Calculated properties

DFT (PBEsol) predicts that BaAgGa3 (space group I-4m2, #119) has a V/N of 22.1 Å^3/atom.

DFT (LDA) predicts that MgTlSb (space group P4/nmm, #129) has a harmonic average of the effective mass of holes over crystal directions of 0.161 m0.

optB88-vdW predicts that In2BBi3 (space group Cm) has a V/N of 28.0 Å^3/atom.

DFT (PBEsol) gives Sc2ZnHfO6 (space group R3, #146) a calculated minimum direct band gap of 4.365 eV.

hybrid DFT (HSE06) predicts that K3AgC4N4 (space group R3c, #161) has a calculated band gap of 5.94 eV.

DFT (LDA) gives MgScCo2Ni2 (space group Imm2, #44) (remark: doubtful: it includes the strain energy of another functional's geometry) a formation energy per atom of -0.30 eV per atom.

DFT (r2SCAN) predicts that MgWRh2 (space group P4/mmm, #123) has a calculated band gap of 0.00 eV.

DFT (r2SCAN) predicts that LaAuSO2 (space group P21, #4) (-3.6% (001) biaxial strain, out-of-plane dimension fixed) (remark: without LO-TO splitting) has a top zone-centre optical mode of 585 cm⁻¹.

ωB97X predicts that Kr (space group P63/mmc, #194) (under 2 GPa) has a calculated band gap of 13.19 eV. Measurements on Kr (solid, Fm-3m) at ambient pressure find a band gap of 11.62 eV (4.2 K, exciton absorption series limit).

DFT (PBEsol) gives PbPtS3Se (space group C2/m, #12) an isotropic shear modulus μ (Hill approximation) of 21.06 GPa, a VRH Young's modulus of 52.60 GPa, a Poisson's ratio (Voigt–Reuss–Hill average) of 0.249, a longitudinal acoustic velocity (polycrystalline average) of 3.090 km/s, a polycrystalline shear wave velocity of 1.787 km/s and an elastic Debye temperature θ_D of 204.1 K.

DFT (PBEsol) gives Mg2CdZn3Te6 (space group P3m1, #156) (remark: doubtful) an average ε_∞ of 7.770 and a zero-frequency electronic refractive index (directional average) of 2.788.

hybrid DFT (HSE06) gives Y3Ru2Ni (space group P4/mmm, #123) (remark: doubtful: it includes the strain energy of another functional's geometry) a formation energy per atom of -0.47 eV per atom.

DFT (PBEsol) predicts that Y3SeS2F3 (space group R32, #155) has a low-frequency dielectric constant of 17.6.

DFT (PBEsol) predicts that Y4GeO8 (space group C2/m) has a bulk modulus B_0 of 137 GPa.

DFT (LDA) gives InGaAlN3 (space group P3m1, #156) (under 10 GPa) a V/N of 11.5 Å^3/atom.

DFT (LDA) gives LaCaCu2Ga2 (space group P-3m1, #164) a N(E) within ~0.2 eV of E_F of 0.869 states/eV per atom.

hybrid DFT (HSE06) gives Na2K2SSe (space group P4mm, #99) a ρ of 2.188 g/cm3, a mean nearest-neighbor separation of 2.852 Å, an a of 4.744 Å, a unit-cell edge length c of 7.931 Å and a mean distance between the potassium site and the 4 closest atoms of 3.146 Å.

WC predicts that Mn5NiSn2N2 (space group I4/mmm) (remark: doubtful: it includes the strain energy of another functional's geometry) has a formation energy per atom of -0.21 eV per atom.

PBEsol+DMFT gives Co2PdAl3 (space group P-3m1, #164) a largest paramagnetic-state d-shell local moment at long times of 0.386 μ_B, a maximum equal-time d-shell moment of 1.366 μ_B and a ratio of the quasiparticle effective mass to the band mass of 1.675.

DFT (LDA) gives AgIn2AsTe2 (space group I-4m2, #119) a formation energy per atom of -0.20 eV per atom.

DFT (PBEsol) gives Ag2LiRhH6 (space group Fm-3m) a harmonic average of the effective mass of holes over crystal directions of 1.008 m0, an isotropic shear modulus μ (Hill approximation) of 16.57 GPa, a VRH Young's modulus of 46.53 GPa, an elastic tensor component C11 of 112.2 GPa, an elastic tensor component C12 of 64.94 GPa and an elastic tensor component C44 of 13.02 GPa.

hybrid DFT (HSE06) gives VTi2SiC4 (space group P3m1, #156) a formation energy per atom of -0.16 eV per atom.

HSE06+D3(BJ) predicts that InS (space group Fm-3m, #225) has a N(E) within ~0.2 eV of E_F of 0.418 states/eV per atom and a mean carrier speed at the Fermi energy of 8.913 10⁵ m/s.

vdW-DF-C09 gives Li2O (space group P42/mnm) (+1.5% uniaxial strain along [100]) a strain energy of 0.124 meV/atom and a longitudinal stress in uniaxial tension (+) or compression (−) of 0.337 GPa.

DD-r²SCANH predicts that HgBe3S3Se (space group R3m, #160) (-2% [11-20] uniaxial strain) has a calculated band gap of 2.47 eV.

HSEsol gives BaAg3Sn (space group Fmm2) a calculated band gap of 0.00 eV.

HISS gives CaPb4Se3S2 (space group Cm, #8) a calculated band gap of 1.64 eV.

SevenNet-l3i5 (machine-learned potential) gives Sr2AsCl (space group R-3m, #166) (+3% (0001) biaxial strain) a V/N of 32.9 Å^3/atom.

DFT (r2SCAN) gives MgZr3 (space group I4/mmm, #139) (-1.5% (001) biaxial strain) a perpendicular strain ε_⊥ along the (001) normal of 1.237 %.

evGW0@r²SCAN gives HfZrPtS6 (space group Cm, #8) a calculated minimum direct band gap of 2.166 eV.

PBEsol+D3 predicts that BaSi2 (space group P4332) (+1.5% uniaxial strain along [001]) has a lowest optical-branch frequency at the BZ center (negative for an imaginary mode) of 56.29 cm⁻¹.

hybrid DFT (HSE06) predicts that Ba4CuPdO6 (space group C2/m, #12) has a calculated band gap of 0.00 eV.